First-principles data

Formula, Symmetry, Case, Theory, Remark, Result
gaseous BCl2(NEt2), -, name: dichloro(diethylamino)borane, r2SCAN-D4//ωB97X-D3(BJ), this method's mean absolute error is over its lab check's limit, ionization energy without geometry relaxation 8.95 eV
bare (111)-oriented copper surface, -, "O atom (bonded to Mo, and to 2 Cu of the surface) of intact adsorbed MoO2Cl2, adsorbed at a surface density of 1.14 × 10¹⁴ per cm²", RPBE ΔSCF on r2SCAN+rVV10 geometries, "not checked against measurements; partly dissociated, with a bond stretched by over 18%; at best metastable, as a reacted form is lower", ΔE_B(O 1s) relative to Mo-bonded O in MoO₂Cl₂ gas with the surface's pre-adsorption work function added -3.43 eV
initially clean AlN(10-10) with 9.7 adsorbed HBr molecules per nm², -, 0.93 nm² surface cell, r2SCAN+rVV10, "a rebuilt layer, which a real surface needn't reach; from a provisional projection", average H–N ICOHP of added H bonded to 1 N -8.62 eV; average H–N ICOBI of added H atoms coordinated to 1 N 0.82
isolated Cu adatom on F-terminated Si(100)-(2×1) (one F per dimer atom), -, reacted surface configurations included, rev-vdW-DF2, "the same calculation in r2SCAN+rVV10 missed its lab check; an atom lies within the surface; it reacts with the surface, and a lower structure may well be missing", "adatom adsorption energy vs. free atom, sign chosen so that positive means bound 1.86 eV"
"fluorinated MgO(111), with 13.1 bridging F per nm²", -, "recoil ejection of F from the surface, 0.91 nm² slab at 0 K, outermost F launched along the outward normal, 3 bonds to substrate Mg", r²SCAN, not checked against measurements, rigid dissociation energy for loss of neutral F (no atoms relaxed) 7.99 eV
F-43m 3C-SiC with Te impurities filling 6.25% of the Si sites (N_Te = 3.0×10²¹ cm⁻³), -, "neutral dopants arranged periodically, fixed undoped r2SCAN cell, without spin-orbit interaction", LAK on r2SCAN geometries, the same calculation in HSE06 missed its lab check, "optical effective mass m*_opt from rigidly filling the undoped host's conduction band with as many electrons 0.470 m_0; unscreened plasma frequency ħω_p (rigid-band model of the undoped host, same electron density) 4.21 eV"
"Er-doped layered hexagonal GaN (8.33% of cation sites, layers held flat)", -, "relaxed lattice parameters and positions (zero stress), one Ga₄₄Er₄N₄₈ SQS, no configurational averaging", r2SCAN+rVV10, -, effective coordination number of Ga 3.6; average bond length of Ga 1.953 Å; effective coordination number of Er 4.6; average bond length of Er 2.214 Å; effective coordination number of N 3.5; average bond length of N 1.963 Å
InGaZnO₄ in a low-density amorphous state at 5.53 g/cm³, -, "O atom (bonded to 2 In, 1 Ga and 1 Zn; 3.95 Å from the defect) at an O vacancy (charge 0; the missing O was bonded to 1 In, 1 Ga and 2 Zn; nearest metals In at 1.9 Å, Zn at 2.0 Å, Zn at 2.2 Å, Ga at 2.3 Å and Zn at 3.6 Å)", r²SCAN, not checked against measurements; a learned potential made the glass; with the core hole its sign may differ, "initial-state O 1s core-level binding energy shift relative to the O average in the defect-free film -0.05 eV; initial-state contribution to the O 1s binding energy shift, referenced to the same atom with no defect present -0.19 eV"
"fluorinated In₂O₃(111) in the bixbyite structure, with 3.4 bridging F nm⁻², after replacing 0.6 O nm⁻² by 2 F each", -, "removal of one surface atom as InF3(g), 1.78 nm² surface cell", HSE06//r2SCAN+rVV10, not checked against measurements; an upper bound, "ΔE_removal at the most favorable site found, with any ligands drawn from the surface 6.31 eV"
α-cristobalite SiO2(101) with 4.9 single silanols per nm², -, "etch step (*O)3Hf(OH) + HCl(g) → (*O)3HfCl + H2O(g) (HCl replacing OH; Hf in place of the reacting Si atom), 1.63 nm² cell", RPBE//r2SCAN+rVV10, not checked against measurements, E(separated products) − E(separated reactants) -0.44 eV; relative energy of the adsorbed product state (separated reactants = 0) -0.73 eV; desorption energy of the gas-phase product 0.30 eV
reaction Ni(acac)* + H* → Ni* + Hacac* on Al/Ni-terminated NiAl(110), -, "Hacac: acetylacetone (enol), acac: acetylacetonate", harmonic transition-state theory on RPBE//rev-vdW-DF2, "the saddle is only one stage's, and another may be higher; DFT didn't follow the whole path", "log10 of the forward rate coefficient in s⁻¹ per surface site at 200 °C, for unit coverages of the reactants -9.9; log10 of the forward rate coefficient in s⁻¹ per surface site at 300 °C, for unit coverages of the reactants -6.3; log10 of the forward rate coefficient in s⁻¹ per surface site at 400 °C, for unit coverages of the reactants -3.7; lg(k_rev/s⁻¹) at 300 °C, site-normalised, unit coverages 13.1"
amorphous phase of Ru₈₀N₂₀, -, melt-and-quench method, r2SCAN on PBEsol geometries, a learned potential made the glass, Fermi-level density of states 0.83 states/(eV atom)
"GaN in the layered hexagonal phase, with the layers constrained to be flat", -, ε_xx = ε_yy = -1% referred to the wurtzite phase's (0001) plane, DFT-LDA, not checked against measurements, energy above the wurtzite film 645.7 meV per formula unit
the Ti adatom on Al-terminated Cmmm Al2Ti(110), -, "ideal cut, lowest-energy termination, with the a axis shorter than b", RPBE, not checked against measurements; its lowest form is Ti on Al's site plus Al adatom; uses lower magnetic states in which it wasn't relaxed; this ideal face wouldn't be stable in equilibrium, effective formation energy at 300 °C relative to the stoichiometric bulk crystal 0.67 eV
amorphous InGaZnO_x (In/Ga/Zn molar ratio 5/1/6), -, "O atom (bonded to 1 In, 1 Ga and 1 Zn at 1.83 to 2.04 Å), defect-free, melt-quenched sample 1", r²SCAN, such values missed their lab check; a learned potential made the glass, ¹⁷O quadrupole coupling C_Q (eQV_zz/h) 5.39 MHz; quadrupolar asymmetry parameter η_Q 0.27
CuCl₂(s), C2/m, etch reaction CuCl2(s) + HCOOH(g) → CuCl(HCOO)(g) + HCl(g), HSE06-D3(BJ)//r2SCAN+rVV10, only r2SCAN+rVV10 has a lab check's verdict, overall ΔE per removed atom 2.20 eV